## orthorhombic CsNbB₂O₆ [Pmn2₁]
r2SCAN+rVV10 results
minimum optical vibrational frequency: 16 1/cm
maximum zone-center phonon frequency with LO-TO splitting: 1532 1/cm
total hyperbolic bandwidth: 722 1/cm
wavenumber of the lowest infrared-active vibration: 43 1/cm

## orthorhombic YCu₅Sn [Pnma]
r²SCAN results
minimum optical vibrational frequency: 61 1/cm
ω_max(Γ) without LO-TO splitting: 282 1/cm
frequency ω for in-phase motion of yttrium and its periodic copies: 133 1/cm